{"formula": "C diffusion along the Rh(111)/N-terminated TiN(111) coincidence interface", "case": "16:13 surface unit cells, twist angle 13.9°, in-plane strain in TiN of -0.4% and -0.4%", "xc": "RPBE", "remark": "the same calculation in r2SCAN missed its lab check; an idealized interface", "energy of the substitutional C above the most stable state of C there [eV]": 0.00, "energy of the interstitial C above the most stable state of C there [eV]": 0.02}
{"formula": "C diffusion in the Rh bulk", "xc": "GGA-PBEsol", "remark": "the same calculation in r2SCAN missed its lab check", "energy of the substitutional C above the most stable state of C there [eV]": 1.56, "energy of the interstitial C above the most stable state of C there [eV]": 0.00}
{"formula": "C diffusion along the coincidence interface of Rh(111) with Si-terminated 3C-SiC(111)", "case": "4:3 surface unit cells, twist angle 30°, in-plane strain in SiC of 0.7% and 0.7%", "xc": "RPBE", "remark": "the same calculation in r2SCAN missed its lab check; an idealized interface", "energy of the substitutional C above the most stable state of C there [eV]": 1.15, "energy of the interstitial C above the most stable state of C there [eV]": 0.00}
{"formula": "C diffusing through the bulk of bcc W", "xc": "RPBE", "remark": "the same calculation in r2SCAN missed its lab check", "energy of the substitutional C above the most stable state of C there [eV]": 1.24, "energy of the interstitial C above the most stable state of C there [eV]": 0.00}
{"formula": "C diffusion along the Σ5(310)[001] symmetric tilt GB in bcc Nb", "xc": "GGA-PBEsol", "remark": "the same calculation in r2SCAN missed its lab check", "energy of the substitutional C above the most stable state of C there [eV]": 2.05, "energy of the interstitial C above the most stable state of C there [eV]": 0.00}
{"formula": "C diffusion in bulk fcc Ag", "xc": "r²SCAN", "remark": "this method missed its lab check", "energy of the substitutional C above the most stable state of C there [eV]": 0.81, "energy of the interstitial C above the most stable state of C there [eV]": 0.00}